Calculated properties

According to r2SCAN+rVV10 on rescaled r2SCAN geometries, migration of the H interstitial in Ta4N3 [I4/mmm] (remark: not checked against measurements) has a classical (001) in-plane migration barrier (no ZPE) of 2.94 eV and a migration energy Em within the (001) plane including r2SCAN ZPE of 3.04 eV.